According to DFT (PBEsol), Mn_6 on clean AlN(10-10) (prior to any reaction with the substrate) (remark: the same calculation in r2SCAN+rVV10 missed its lab check; a larger cell may hold a lower, longer shape) has an energy of the heaped or upright form less the flat-lying form of -0.19 eV.
At the B2GP-PLYP-D3(BJ)//ωB97X-D3(BJ) level, the reaction SnF3(OH)(g) + e⁻ → SnF2(OH)⁻(g) + F(g) (remark: not checked against measurements) shows a thermochemical threshold energy at 0 K of 0.80 eV.